{"formula": "BaAl4Sb2O12", "sg": "#87", "xc": "DFT-r2SCAN", "Al–O nearest-neighbor distance [Å]": 1.86, "Sb–O nearest-neighbor distance [Å]": 1.95, "Ba–O nearest-neighbor distance [Å]": 2.73}
{"formula": "BaGa2Sb2", "sg": "#62", "case": "(201) slab, outermost layer Sb, subsurface Ba and Ga, from the bulk band edges", "xc": "DFT-HSE06", "E_vac − E_CBM [eV]": 3.5}
{"formula": "AgSH", "sg": "Aem2", "xc": "r2SCAN+rVV10", "bulk interlayer spacing [Å]": 5.89, "shortest interlayer contact distance d_min [Å]": 2.50}
{"formula": "IrSb2", "sg": "P21/c", "case": "(100) surface, ending in Sb over Ir, from the bulk band edges", "xc": "DFT-r2SCAN", "E_vac − E_CBM [eV]": 4.2}
{"formula": "Sc3Te", "sg": "#63", "xc": "DFT-r2SCAN", "DOS at the Fermi level (SOC included) [per eV per atom]": 0.72}
{"formula": "Ba3Ru2O9", "sg": "#167", "case": "(10-11) slab, outermost layer O (out of BaO2), subsurface BaO (out of BaO2) and O", "xc": "DFT-r2SCAN", "electron work function [eV]": 4.9}
{"formula": "Ba2InGaO5", "sg": "#74", "case": "K substituting for Ba (K_Ba)", "xc": "r2SCAN with HSE06 band edges", "remark": "further charges may be stable", "ZPL (e⁻ capture at q = 0) [eV]": 2.59, "reorganisation energy λ for electron capture by a centre of charge 0 [eV]": 0.82, "average phonon energy ⟨ħω⟩ for electron trapping at a defect of charge 0 [meV]": 43, "lower bound on the HR factor for electron capture at charge 0": 19.0, "classical nonradiative multiphonon (NMP) barrier for electron capture in charge state 0 [eV]": 0.94, "peak photon energy emitted if electron capture by the 0 charge state is radiative [eV]": 1.76}
{"formula": "BaAu3Ge", "sg": "P4/nmm", "case": "(100) surface, ending in half a plane of BaAuGe over 2 Au", "xc": "DFT-r2SCAN", "electron work function [eV]": 3.3}